Computed values

O6Pb2TiZr [#38], [010] axis strained uniaxially by +2% by DFT (PBE) => distance from Pb to its farthest first-shell neighbor 3.054 Å, mean transverse normal strain -1.296 %
O2PbSn [#36] by rev-vdW-DF2 => distance from Pb to its farthest first-shell neighbor 2.509 Å
Pb4Cd4S7Se [Cm], +1.2% uniaxial strain along [001] by DFT (PBEsol) => distance from Pb to its farthest first-shell neighbor 3.299 Å, mean transverse normal strain -0.280 %
Pb3Ti2SnO9 [Pm], -1.6% uniaxial strain along [010] by DFT (PBE) => distance from Pb to its farthest first-shell neighbor 2.950 Å, mean transverse normal strain 0.789 %
As2BaO8Pb2 [#1], biaxially strained by -1% in the (010) plane by DFT (PBEsol) => distance from Pb to its farthest first-shell neighbor 2.958 Å, perpendicular strain ε⊥ along the (010) normal 1.241 %
Pb3S2Se [#71], [100] axis strained uniaxially by -1.5% by DFT (PBEsol) => distance from Pb to its farthest first-shell neighbor 3.032 Å, mean transverse normal strain 0.485 %
BaO9Pb2Zr3 [#38] by DFT (PBEsol) => distance from Pb to its farthest first-shell neighbor 2.354 Å
Ag2O2Pb [#15], biaxially strained by +3% in the (001) plane by DFT (PBE) => distance from Pb to its farthest first-shell neighbor 2.492 Å, perpendicular strain ε⊥ along the (001) normal -2.676 %
HfNb2O9Pb3 [#65], biaxially strained by -2% in the (001) plane by DFT (PBEsol) => distance from Pb to its farthest first-shell neighbor 2.880 Å, perpendicular strain ε⊥ along the (001) normal 1.301 %
PbSnO3 [Amm2], +0.75% biaxial strain in the (010) plane by DFT (PBE) => distance from Pb to its farthest first-shell neighbor 2.662 Å, perpendicular strain ε⊥ along the (010) normal -0.499 %
O3PbZr [#38], biaxially strained by +3% in the (100) plane by DFT (PBEsol) => distance from Pb to its farthest first-shell neighbor 2.623 Å, perpendicular strain ε⊥ along the (100) normal -2.126 %
O3PbTi [#38], biaxially strained by +1.5% in the (001) plane by DFT (PBE) => distance from Pb to its farthest first-shell neighbor 2.645 Å, perpendicular strain ε⊥ along the (001) normal -0.972 %